Calculated properties

C15 LaRu2 (Fd-3m) by PBEsol => calculated band gap 0.00 eV; vs experimental value: band gap 0 eV (Laves, a metal, no gap)